Computed values

| crystal | space group | system | functional | remark | result |
|---|---|---|---|---|---|
| Ba2SrBr6 | P-62m | - | DD-RSH-CAM | - | calculated bandgap 5.89 eV |
| CmPt2 | Fd-3m | 6 GPa | r2SCAN | - | magnetic moment 2.34 μB per atom |
| Hf5C4N | R-3m | - | PBEsol | without LO-TO splitting | highest-frequency Γ mode without LO–TO splitting 685 cm-1 |
| TaWZr2C4 | R-3m | on the lattice of VWZr2C4 | N12 | - | electronic density of states near the Fermi level (within about 0.2 eV) 0.283 states/eV per atom |
| CaLiP | P63/mmc | on the lattice of SrLiP | PBEsol | - | nearest-neighbor distance averaged over all atoms 2.737 Å; average distance from the Ca site to its 12 nearest neighbors 3.195 Å |
| Ti3Sn | Pm-3m | +1.6% (001) biaxial strain | r2SCAN+SOC | - | average v_F 1.827 10⁵ m/s; E(ε) − E(0) 2.550 meV/atom; mean in-plane stress σ_∥ (positive = tensile) 1.198 GPa |
| ordered Cu3Si0.5Ge0.5 | Pmm2 | under uniaxial strain of -3% in the [100] direction | r2SCAN | - | volume per atom 11.9 Å^3/atom |
| Ti2NbCo3 | Amm2 | - | PBEsol | - | a-axis lattice constant 4.244 Å; b 2.693 Å; c-axis length 13.91 Å; ρ_calc 7.636 g cm⁻³; nearest-neighbor distance averaged over all atoms 2.481 Å |
| LaDyCu2Si2 | P-3m1 | - | HISS | doubtful | electronic density of states near the Fermi level (within about 0.2 eV) 0.800 states/eV per atom |
| Mo3Co4Sn2 | P-3m1 | +1.12% shear strain between [1-100] and [0001] | HISS | - | calculated bandgap 0.00 eV |
| Mg4Rh2CoAu | R-3m | - | PBEsol+SOC | - | calculated bandgap 0.00 eV |
| LiGeBiSe3 | P3m1 | P3m1 chemical order, 50% hetero-pairs | MS1 | doubtful: it includes the strain energy of another functional's geometry | heat of formation -0.50 eV/atom |
| ordered Ta2.75Nb0.25Cr | Pm-3m | under uniaxial strain of +1% in the [111] direction | PET-OMat-S (machine-learned potential) | - | E(ε) − E(0) 0.394 meV/atom; axial stress under uniaxial loading (tensile positive) 0.735 GPa |
| Sc3HfCo4 | Pmmm | -0.75% (001) biaxial strain | BEEF-vdW | - | magnetic moment 0.18 μB per atom |
| Ba2CaTe3 | P-3m1 | - | r2SCAN | - | elastic modulus C13 24.17 GPa; elastic modulus C33 53.72 GPa; elastic modulus C44 26.62 GPa; Poisson's ratio (Hill) 0.255; v_L (polycrystal) 3.513 km s⁻¹; speed of sound (shear waves, polycrystal) 2.015 km s⁻¹ |
| GeC (germanium carbide) | P3m1 | -3% (0001) biaxial strain, out-of-plane dimension fixed | rev-vdW-DF2 | - | electronic density of states near the Fermi level (within about 0.2 eV) 0.181 states/eV per atom; E(ε) − E(0) 22.84 meV/atom; mean in-plane stress σ_∥ (positive = tensile) -10.36 GPa |